Within HISS, H at an interstitial site in amorphous In-Ga-Zn oxide (In:Ga:Zn = 2:1:3 at. ratio) (realization no. 2 of the 162-atom cell) (remark: a learned potential made the glass; the activation energy is too high, to judge by measurements) is found to have a percolation threshold energy for long-range hopping above the most stable site, charge state +1 of 1.22 eV.
H at an interstitial site in amorphous In-Ga-Zn oxide (In:Ga:Zn = 1:3:6 at. ratio) (realization no. 8 of the 154-atom cell) was studied in hybrid DFT (HSE06) (remark: a learned potential made the glass; the activation energy is too high, to judge by measurements), where its percolation threshold energy for long-range hopping above the most stable site, charge state +1 equals 1.28 eV.
Within DD-PBE0, H at an interstitial site in amorphous In-Ga-Zn oxide (In:Ga:Zn = 10:1:1 at. ratio) (realization no. 2 of the 177-atom cell) (remark: a learned potential made the glass; the activation energy is too high, to judge by measurements) is found to have a percolation threshold energy for long-range hopping above the most stable site, charge state +1 of 1.72 eV.
Within DD-PBE0, missing oxygen atom in the amorphous In2O3 network (realization no. 2 of the 180-atom cell) (remark: a learned potential made the glass; not checked against measurements; corrected for the glass's own relaxation) is found to have a percolation threshold energy for long-range hopping above the most stable site, charge state +2 of 0.99 eV.
oxygen vacancy in amorphous indium–gallium–zinc oxide (In:Ga:Zn atomic ratio 3:2:1) (realization no. 8 of the 174-atom cell) was studied in DFT (r2SCAN) (remark: a learned potential made the glass; not checked against measurements), where its percolation threshold energy for long-range hopping above the most stable site, charge state +2 equals 1.31 eV.
an O vacancy in amorphous In-Ga oxide (In:Ga = 3:1) (180-atom sample no. 5) was studied in DFT (r2SCAN) (remark: a learned potential made the glass; not checked against measurements; corrected for the glass's own relaxation), where its percolation threshold energy for long-range hopping above the most stable site, charge state +2 equals 1.43 eV.
Within HSE06 (relaxed in HSE06), vacant O site in amorphous In–Zn oxide (In:Zn = 2:1) (realization no. 3 of the 168-atom cell) (remark: a learned potential made the glass; not checked against measurements; corrected for the glass's own relaxation; a lower path may be missing) is found to have a percolation threshold energy for long-range hopping above the most stable site, charge state +2 of 1.21 eV.
Within DFT (r2SCAN), H at an interstitial site in amorphous In-Ga-Zn oxide (In:Ga:Zn = 4:2:3 at. ratio) (realization no. 4 of the 168-atom cell) (remark: a learned potential made the glass; the activation energy is too high, to judge by measurements) is found to have a percolation threshold energy for long-range hopping above the most stable site, charge state +1 of 1.63 eV.
Within HSE06 (relaxed in HSE06), H interstitial in amorphous Ga-Zn-O (Ga:Zn = 1:1) (realization no. 4 of the 162-atom cell) (remark: a learned potential made the glass; the activation energy is too high, to judge by measurements) is found to have a percolation threshold energy for long-range hopping above the most stable site, charge state +1 of 1.32 eV.
vacant O site in amorphous Ga–Zn oxide (Ga:Zn = 1:2) (realization no. 1 of the 156-atom cell) was studied in DFT (r2SCAN) (remark: a learned potential made the glass; not checked against measurements), where its percolation threshold energy for long-range hopping above the most stable site, charge state +2 equals 1.42 eV.
interstitial H in amorphous InGaZnO4 (mean over samples) was studied in HSE06 (relaxed in HSE06) (remark: a learned potential made the glass; the activation energy is too high, to judge by measurements), where its percolation threshold energy for long-range hopping above the most stable site, charge state +1 equals 1.39 eV.
Within HISS, an O vacancy in amorphous In-Ga-Zn oxide (In:Ga:Zn = 5:1:6) (162-atom sample no. 5) (remark: a learned potential made the glass; not checked against measurements) is found to have a percolation threshold energy for long-range hopping above the most stable site, charge state +2 of 1.27 eV.
Within HSE06 (relaxed in HSE06), oxygen vacancy in amorphous indium–gallium–zinc oxide (In:Ga:Zn atomic ratio 1:1:2) (realization no. 2 of the 162-atom cell) (remark: a learned potential made the glass; not checked against measurements) is found to have a percolation threshold energy for long-range hopping above the most stable site, charge state +2 of 1.40 eV.
interstitial H in amorphous In-Ga-Zn oxide (In:Ga:Zn = 2:1:1) (171-atom sample no. 4) was studied in DD-PBE0 (remark: a learned potential made the glass; the activation energy is too high, to judge by measurements), where its percolation threshold energy for long-range hopping above the most stable site, charge state +1 equals 1.15 eV.
oxygen vacancy in amorphous indium–gallium–zinc oxide (In:Ga:Zn atomic ratio 1:2:1) (mean across samples) was studied in hybrid DFT (HSE06) (remark: a learned potential made the glass; not checked against measurements), where its percolation threshold energy for long-range hopping above the most stable site, charge state +2 equals 1.56 eV.
interstitial H in amorphous Ga-Zn oxide (Ga:Zn = 2:1) (168-atom sample no. 2) was studied in DFT (r2SCAN) (remark: a learned potential made the glass; the activation energy is too high, to judge by measurements), where its percolation threshold energy for long-range hopping above the most stable site, charge state +1 equals 1.18 eV.
H at an interstitial site in amorphous In-Ga-Zn oxide (In:Ga:Zn = 1:4:1 at. ratio) (realization no. 8 of the 174-atom cell) was studied in DD-PBE0 (remark: a learned potential made the glass; the activation energy is too high, to judge by measurements), where its percolation threshold energy for long-range hopping above the most stable site, charge state +1 equals 1.66 eV.
missing oxygen atom in the amorphous Ga2O3 network (realization no. 3 of the 180-atom cell) was studied in HSE06 (relaxed in HSE06) (remark: a learned potential made the glass; not checked against measurements), where its percolation threshold energy for long-range hopping above the most stable site, charge state +2 equals 1.57 eV.
H at an interstitial site in amorphous In-Ga-Zn oxide (In:Ga:Zn = 2:2:1 at. ratio) (mean across samples) was studied in DD-PBE0 (remark: a learned potential made the glass; the activation energy is too high, to judge by measurements), where its percolation threshold energy for long-range hopping above the most stable site, charge state +1 equals 1.38 eV.
vacant O site in amorphous In–Ga oxide (In:Ga = 2:1) (realization no. 7 of the 180-atom cell) was studied in DFT (r2SCAN) (remark: a learned potential made the glass; not checked against measurements; corrected for the glass's own relaxation), where its percolation threshold energy for long-range hopping above the most stable site, charge state +2 equals 1.24 eV.
H interstitial in amorphous Ga-Zn-O (Ga:Zn = 5:1) (realization no. 4 of the 174-atom cell) was studied in DD-PBE0 (remark: a learned potential made the glass; the activation energy is too high, to judge by measurements), where its percolation threshold energy for long-range hopping above the most stable site, charge state +1 equals 1.70 eV.
Within DFT (r2SCAN), H at an interstitial site in amorphous In-Ga-Zn oxide (In:Ga:Zn = 2:1:2 at. ratio) (mean across samples) (remark: a learned potential made the glass; the activation energy is too high, to judge by measurements) is found to have a percolation threshold energy for long-range hopping above the most stable site, charge state +1 of 1.31 eV.
Within HISS, H at an interstitial site in amorphous In-Ga-Zn oxide (In:Ga:Zn = 1:3:2 at. ratio) (realization no. 6 of the 168-atom cell) (remark: a learned potential made the glass; the activation energy is too high, to judge by measurements) is found to have a percolation threshold energy for long-range hopping above the most stable site, charge state +1 of 1.22 eV.
Within DD-PBE0, vacant O site in amorphous Ga–Zn oxide (Ga:Zn = 1:5) (realization no. 2 of the 150-atom cell) (remark: a learned potential made the glass; not checked against measurements) is found to have a percolation threshold energy for long-range hopping above the most stable site, charge state +2 of 1.76 eV.